formula  space group  system  functional  result
ZnPtTeO6  P312  -  r2SCAN meta-GGA  volume per atom 11.3 Å^3/atom
Ba3HgSnSe2S2F4  C2221  (100) surface  r2SCAN meta-GGA  E_surf 0.17 J m⁻²